[HSE06 ΔSCF on r²SCAN+rVV10 geometries] (101) surface of α-cristobalite SiO2 with a single-silanol density of 4.9 nm⁻², C atom (in C5H15N2Si; bonded to 3 H and Si) of the adsorbed product of the step O-H* + SiMe2(NMe2)2 → O-SiMe(NMe2)2* + CH4, adsorbed at an areal density of 0.61/nm² (remark: its lab check passed, but had no case like this; the product may have lower forms): core-level C 1s binding energy (from the vacuum level of the adsorbate-free surface, calibrated to one measured line) = 289.84 eV
[r²SCAN ΔSCF on r²SCAN+rVV10 geometries] clean Ru(0001), C atom (bonded to H and 2 C, and to Ru of the surface; one of 3 alike) of intact adsorbed aniline, adsorbed at an areal density of 0.99/nm² (remark: its lab check passed, but had no case like this): core-level C 1s binding energy (from the Fermi level, calibrated to one measured line) = 284.55 eV
[HSE06 ΔSCF on r²SCAN+rVV10 geometries] hydroxylated monoclinic HfO2 (-111) facet with 2.3 terminal OH and 2.3 μ-OH groups per nm², C atom (bonded to 3 H and N; one of 6 alike) of intact adsorbed ZrCp(NMe2)3, adsorbed at an areal density of 0.76/nm² (remark: its lab check passed, but had no case like this): core-level C 1s binding energy (from the vacuum level of the adsorbate-free surface, calibrated to one measured line) = 290.89 eV
[r²SCAN ΔSCF on r²SCAN+rVV10 geometries] surface-hydroxylated (0001) α-Al2O3 (areal density of bridging OH = 15.3 nm⁻²), C atom (in C5HF6O2, which has no bond to the surface; bonded to O and 2 C; one of 2 alike) of reacted hexafluoroacetylacetone (enol) (split into C5HF6O2 (with no bond to the surface) and H (on O)), adsorbed at an areal density of 0.73/nm² (remark: its lab check passed, but had no case like this; other products may be lower; less sure, as electrons probably drifted into a level that the hole pulls down): core-level C 1s binding energy (from the vacuum level of the adsorbate-free surface, calibrated to one measured line) = 291.64 eV